First-principles data

Formula; Space group; Case; Method; Remark; Result
Cu2CdCl4; P-42m; -; PBEsol; without LO-TO splitting; highest-frequency Γ mode without LO–TO splitting 269 cm-1
Sr5ZnO6; C2/m; -; r²SCAN+D3(BJ)-ATM; doubtful; harmonic mean of the directional hole effective masses 0.955 m_0
ordered SrMgZnSi1.5Ge0.5; C2; constrained to the Sr2Mg2Au2Si3Ge lattice; PBEsol; without LO-TO splitting; highest-frequency Γ mode without LO–TO splitting 374 cm-1
Gd3ScN; Pm-3m; -; MACE-MPA-0 (machine-learned potential); -; "speed of sound (longitudinal, polycrystalline) 4.167 km/s; polycrystalline transverse sound velocity 2.450 km/s; elastic-constant Debye temperature TD 280.2 K"
HgBe4STe4; R3m; -; PET-MAD-S 1.6 (machine-learned potential); -; frequency of the lowest Γ-point optical mode (negative values denote imaginary frequencies) 24.70 cm-1
NbVC; I-42d; -; HSE06; -; formation energy per atom -0.52 eV atom⁻¹
TaWRu4; Cmmm; -; PBEsol; -; formation energy per atom 0.16 eV atom⁻¹
C54 TiGe2; Fddd; -; LDA; -; density of states within about 0.2 eV of the Fermi energy 0.372 states/eV per atom
Al4PAsSb2; I-4; -; r2SCAN; without LO-TO splitting; highest-frequency Γ mode without LO–TO splitting 398 cm-1
YNi2; Fd-3m; lattice taken from CmNi2; AM05+SOC; -; "density of states within about 0.2 eV of the Fermi energy 0.509 states/eV per atom; maximum site-projected spin moment 0.000 μ_B"
ZrRuRhGa; F-43m; -; PBEsol; -; frequency of the lowest Γ-point optical mode (negative values denote imaginary frequencies) 182.1 cm-1
barium zincate; Cmcm; -; HSE06; -; calculated E_gap 3.85 eV
Ta4Ni3; P6/mmm; -; PBEsol; -; bulk modulus B0 229 GPa
YScInN3; I4mm; -; HSE06; -; calculated E_gap 1.74 eV
TiNiSi; P-62m; -; LDA; -; density of states within about 0.2 eV of the Fermi energy 0.663 states/eV per atom
VNi2Pd; P4/mmm; -; PBEsol; -; "density of states within about 0.4 eV of the Fermi energy 1.079 states/eV per atom; spin polarization near EF 64.06 %; largest normal-mode wavenumber at the simulation cell's Brillouin-zone center 268.1 cm-1; maximum site-projected spin moment 1.018 μ_B; formation energy referenced to the Pm-3m phases of VPd3 and VNi3 40.12 meV/atom"